With r2SCAN meta-GGA, we obtain for hexagonal SrCa2Ga6 (P6/mmm) an energy of formation of -0.6 eV/atom.
With r2SCAN meta-GGA, we obtain for tetragonal Sr2Pt4Ga3Si (P-4m2) an energy of formation of -0.9 eV/atom.
With r2SCAN meta-GGA, we obtain for RbAg2F3 (Pmmn) an energy of formation of -1.7 eV/atom.
With r2SCAN meta-GGA, we obtain for orthorhombic TiPt2Zn2 (Cmmm) an energy of formation of -0.7 eV/atom.
Calculations on hexagonal Ba2Mg2As2O (P6_3/mmc) with r²SCAN+rVV10 yield an energy of formation of -1.7 eV/atom.
Calculations on Fe2Co (P-3m1) with r2SCAN meta-GGA yield an energy of formation of -0.1 eV/atom.
With r2SCAN meta-GGA, we obtain for monoclinic Rb2SrP2O6 (C2/m) an energy of formation of -2.6 eV/atom.
Calculations on ScCo6Ge6 (Imm2) with r2SCAN meta-GGA yield an energy of formation of -0.2 eV/atom.
With r2SCAN meta-GGA, we obtain for rhombohedral Sc4AgGaAl2 (R-3m) an energy of formation of -0.4 eV/atom.
With r2SCAN meta-GGA, we obtain for tetragonal La2Ir4CuSb3 (P-4m2) an energy of formation of -0.7 eV/atom.
With r2SCAN meta-GGA, we obtain for BaMg2Pd2Ga2 (R-3m) an energy of formation of -0.6 eV/atom.
Calculations on Ba2MgNbO6 (Fm-3m) with r2SCAN meta-GGA yield an energy of formation of -2.9 eV/atom.